Computed values

1. (11-20)-oriented InAl2P3 surface (P3m1, #156), slab thickness = 4.0 Å: r2SCAN meta-GGA ionization potential 6.12 eV
2. AuAlAsBr (Cc), (010) surface, 22.8 Å film: HSE06@PBE ionization potential 5.56 eV
3. aluminium nitride, (001) surface slab, approx. thickness 10 Å, In instead of the outermost Al: revPBE ionization potential 1.88 eV
4. Sn2ZrPtS4Se4, free-standing 2D crystal: DFT (PBEsol) ionization potential 5.88 eV
5. (010)-oriented ScAl5N6 surface (C2/m, #12), slab thickness = 8.8 Å: vdW-DF-cx ionization potential 4.79 eV
6. (100)-oriented alpha-cristobalite-like carbon dioxide surface, slab thickness = 6.1 Å: HSE06@PBE ionization potential 10.78 eV
7. (001)-oriented orthorhombic barium difluoride surface (Pnma, #62), slab thickness = 12.0 Å: HSE03 ionization potential 8.08 eV
8. MgI2, sheet: DFT-LDA ionization potential 6.47 eV
9. Sn3S2Se4, free-standing 2D crystal: HSE06 hybrid DFT ionization potential 6.67 eV
10. TiAsCl (P3m1, #156), free-standing 2D crystal, 1-layer-thick film: rev-vdW-DF2 (remark: doubtful) ionization potential 5.26 eV
11. In2CS (R3m), (11-20) surface, 9.6 Å film: PBE0 ionization potential 5.40 eV
12. (110)-oriented Sc2InN3 surface (I4/mmm, #139), slab thickness = 6.8 Å: DFT-LDA ionization potential 4.40 eV
13. (010)-oriented titanium(IV) oxide-II surface, slab thickness = 5.5 Å: DFT (PBE) ionization potential 7.37 eV; vs experiment: TiO2 (anatase, I41/amd): ionisation energy 7.3 eV (valence band maximum relative to vacuum)
14. InGaAl2N4 (Cm), (010) surface, 8.1 Å film: DFT (PBE) ionization potential 5.43 eV
15. (110)-oriented TiSnS4 surface (Imma, #74), slab thickness = 10.2 Å: HSE06 hybrid DFT ionization potential 6.87 eV
16. (11-20)-oriented gallium sesquitelluride surface (R-3m, #166), slab thickness = 8.1 Å: DFT (PBEsol) ionization potential 5.26 eV